Simulation summary

With DFT (r2SCAN), we obtain for Sc2Zn16Ga (R3m) an interband ε2 (0.5 eV) of 71, an interband ε2 (0.75 eV) of 65, an interband ε2 (1 eV) of 50, an interband ε2 (1.25 eV) of 34, an interband ε2 (1.5 eV) of 33 and an interband ε2 (2 eV) of 30.
Calculations on TlS2AtO8 (C2/m) with DFT (r2SCAN) yield an electron density of states mass of 6.9 m_e, an effective density of conduction states at 300 K of 4.5e+20 per cm³, a distance to the next conduction band of 0.48 eV, a hole mass of 6.3 m_e, a hole density of states mass of 11 m_e and an effective density of valence states at 300 K of 9.6e+20 per cm³.
Calculations on Fe2GdAsN (Cmcm) with DFT (r2SCAN) yield a plasma frequency of 1.42 eV, a rms Fermi velocity of 2.03 ×10⁵ m/s, a resistivity times mean free path of 53.3 ×10⁻¹⁶ Ω m², a lowest plasma frequency of 1.09 eV, a highest plasma frequency of 1.83 eV and a resistivity times mean free path along best axis of 36.1 ×10⁻¹⁶ Ω m².
With DFT (r2SCAN), we obtain for Ga8Al (P-1) a wavelength (dip in reflectance) of 630 nm and a reflectance (dip in reflectance) of 84 %.
With DFT (r2SCAN), we obtain for Pt3Ni2Ca (P6/mmm) a volume of 16.4 Å³ per atom.
With r2SCAN+rVV10, we obtain for Y4GeTe2S (P2/m) an elastic constant (C11) of 132 GPa, an elastic constant (C12) of 35.6 GPa, an elastic constant (C13) of 51.1 GPa, an elastic constant (C22) of 133 GPa, an elastic constant (C23) of 51.5 GPa and an elastic constant (C33) of 121 GPa.
With DFT (r2SCAN), we obtain for Ca5Sr4Ba2 (C2/m) an energy of formation of 0.06 eV per atom.
With r2SCAN+rVV10, we obtain for BiCa2At (R-3m) a mean Bader charge (Ca) of 1.42 e, a mean Bader charge (Bi) of -1.98 e and a mean Bader charge (At) of -0.87 e.
With r2SCAN+rVV10, we obtain for Cu2Br13 (P-1) a mean field temperature of 132 K, a Curie Weiss temperature of 126 K, a magnon bandwidth of 269 meV and a fastest magnon speed of 3.4 km/s.
With r2SCAN+rVV10, we obtain for CeAuSb2 (P4/nmm) an energy of formation of -0.81 eV per atom.
With DFT (r2SCAN), we obtain for NpBaLiN3 (Cmcm) an electron density of states mass of 5.3 m_e, an effective density of conduction states at 300 K of 3.1e+20 per cm³, a distance to the next conduction band of its spin of 0.06 eV, a hole mass of 2.8 m_e, a hole density of states mass of 2.5 m_e and an effective density of valence states at 300 K of 9.8e+19 per cm³.
Calculations on La6AsSe2S3 (C2/m) with r2SCAN+rVV10 yield a field gradient Vzz (As) of 0.74 ×10²¹ V/m², a field gradient's asymmetry (As) of 0.71, a quadrupole coupling size (As) of 5.57 MHz, a highest NQR line (As) of 3.01 MHz, a field gradient Vzz (Se) of -0.68 ×10²¹ V/m² and a field gradient's asymmetry (Se) of 0.75.